[GGA-PBE] Hf2Ti2CN3 (space group R-3m, no. 166), neutral vacancy on the N sublattice (next to 6 Ti), supercell size: 32 atoms: mean outward shift of the defect site's first shell of neighbours = 0.104 Å, largest shift of a host atom = 0.105 Å
[GGA-PBE] LiAg2Cd (space group Fm-3m, no. 225), neutral Li antisite on the Cd site, supercell size: 32 atoms: mean outward shift of the defect site's first shell of neighbours = -0.118 Å, largest shift of a host atom = 0.118 Å